crystal & symmetry & system & method & remark & result & expt. \\
\hline
BiSnSbSe$_{4}$ & - & point defect Ge$_{\mathrm{Bi}}$ in a sheet, on 1 of 4 sublattice sites & r²SCAN & - & substitutional energy 0.9 eV & - \\
chalcopyrite InAgTe$_{2}$(1 1 0) & - & thickness t = 6.7 Å & PET-MAD-S 1.6 (machine-learned potential) & - & γ$_{surf}$ 0.3 J/m^2 & - \\
Sc$_{2}$O$_{3}$(0001) & P$\bar{3}$m1 & thickness t = 11.1 Å & GGA-PBEsol & - & electron affinity χ 3.2 eV & - \\
NaLiAg6I8 & F-43m & - & GGA-PBEsol & - & hole effective mass (harmonic mean over directions) 0.526 m_e; mixing enthalpy with respect to P$\bar{4}$3m LiAg$_{3}$I$_{4}$ and P$\bar{4}$3m NaAg$_{3}$I$_{4}$ 3.427 meV atom⁻¹ & - \\
CuNiCo & C2/m & - & PET-OMat-S (machine-learned potential) & - & V/N 11 Å3/atom & - \\
TiSiC2 & P3m1 & (11-20) surface, 8.0 Å film & vdW-DF-C09 & - & electron affinity χ 3.3 eV & - \\
ZrGeSi$_{4}$N$_{8}$ & Pm & - & GGA-PBEsol & - & E$_{f}$ -1.0 eV atom⁻¹ & - \\
FeNiB2 & Amm2 & (010) surface, 5.7 Å film & GGA-PBEsol & - & electron work function 4.8 eV & - \\
Ta$_{2}$Si(1 0 1) & I4/mcm & thickness t = 3.9 Å & DFT-LDA & doubtful: it includes the strain energy of another functional's geometry & γ$_{surf}$ 2.9 J/m^2 & - \\
SnMoS4 & Pmmn & sheet, 1 layer & PBE+D3(BJ) & - & cleavage energy E$_{cl}$ 0.5 J/m^2 & - \\
Al$_{3}$Hf$_{8}$Ge & P422 & point defect In$_{\mathrm{Al}}$ (site 2 of 3), on 1 of 6 sublattice sites & LAK & doubtful: it includes the strain energy of another functional's geometry & substitutional energy 1.2 eV & - \\
AlVSe4 & P2/m & sheet, 2 layers & DFT-LDA & - & largest on-site spin moment 0.004 μ_B & - \\
BN & P$\bar{6}$m2 & 2D form, 1-layer slab & GGA-PBEsol & - & electron affinity χ 1.4 eV & BN (cubic, F-43m): electron affinity = -0.3 eV \\
SrLiNaGeS$_{4}$ & I$\bar{4}$ & - & r2SCAN0 & - & calculated band-gap energy 4.5 eV & - \\
In2WO6 & P42/mnm & (001) surface, 19.3 Å film & WC & - & electron affinity χ 3.5 eV & - \\
MoGeSi(0 1 0) & Fdd2 & thickness t = 6.6 Å & GGA-PBEsol & - & γ$_{surf}$ 1.8 J/m^2 & - \\
2H-SnS$_{2}$ & - & 2D form, 1-layer slab & DFT-LDA & - & ionization potential (IP) 6.9 eV & SnS2 (P-3m1): ionisation energy = 6.44 eV (single crystal, 300 K, slight surface contamination, possible band bending, XPS) \\
PbTe & - & (010)-cut slab, ≈8 Å thick, Te → Se substitution at the outermost Te sites & GGA-PBEsol & - & electron affinity χ 4.4 eV & - \\
NiPtCoFe$_{3}$ & P4mm & point defect Al$_{\mathrm{Fe}}$ (next to 4 Co, 4 Fe and 4 Pt), 8.33% Al substitution & GGA-PBEsol & - & mean density of states in a window of roughly ±0.4 eV centred on E$_{F}$ 0.948 states/eV per atom; spin polarization ratio near the Fermi energy -52.72 %; total magnetization of the cell 39.41 μ_B; largest on-site spin moment 2.760 μ_B & - \\
Al$_{3}$PAs$_{2}$(11$\bar{2}$0) & P3m1 & thickness t = 9.9 Å & r2SCAN+D3(BJ) & - & ionization potential (IP) 5.7 eV & - \\
Ga$_{2}$InPSb$_{2}$(1 0 0) & I$\bar{4}$m2 & thickness t = 6.4 Å & GGA-PBEsol & - & ⟨d$_{NN}$⟩ 2.547 angstrom; separation of the film's two opposite outermost atomic planes 5.084 angstrom; shortest interatomic distance d$_{min}$ 2.338 angstrom & - \\
ordered Hf$_{0.25}$Zr$_{0.75}$O$_{2}$ & Pmm2 & point defect V$_{\mathrm{O}}^{0}$ (site 6 of 6), 24-atom host supercell, chemical potentials taken from the elemental phases & SevenNet-0 (machine-learned potential) & - & E$_{form}$ 6.3 eV & - \\
AlN & F-43m & (110) surface, 6.2 Å film & RPBE & doubtful: it includes the strain energy of another functional's geometry & γ$_{surf}$ 2.1 J/m^2 & - \\
Cd$_{2}$Mg$_{5}$Se$_{7}$ & Immm & - & r²SCAN & - & E$_{f}$ -1.2 eV atom⁻¹ & - \\